Q: What does AM05 give for Be₂Zn₂STe₃ (space group Pmm2, #25) (remark: doubtful: it includes the strain energy of another functional's geometry)?
A: The E_f is -0.42 eV atom⁻¹.

Q: What does PBEsol give for KAlSe₂ (space group I4/mcm, #140)?
A: The E_f is -1.10 eV atom⁻¹.

Q: What does HSE06 give for ordered GeTe₀.₅Se₁.₅ (space group P3̄m1, #164) (remark: doubtful: it includes the strain energy of another functional's geometry)?
A: The E_f is 0.07 eV atom⁻¹.

Q: What does PBEsol give for LaMg (space group Imma)?
A: The E_f is -0.07 eV atom⁻¹.
Measurements on LaMg (Pm-3m) find a formation enthalpy of -24.3 kJ/mol (298 K).